[HSE06] monoclinic hafnium dioxide (P2_1/c, monoclinic), tin-for-hafnium substitution neighboring a silicon-for-hafnium substitution, charge +1, spin 1/2, about C1 symmetry, nucleus: Hf with 7 O at 2.04 to 2.21 Å, 2.18 Å from the atom with the most spin (remark: the isotropic part lacks core polarization): smallest-magnitude principal value of the ¹⁷⁷Hf hyperfine tensor = -17.7 MHz, ¹⁷⁷Hf A-tensor eigenvalue of intermediate magnitude = -18.2 MHz, ¹⁷⁷Hf HFC principal value A_ii (greatest in magnitude) = -20.9 MHz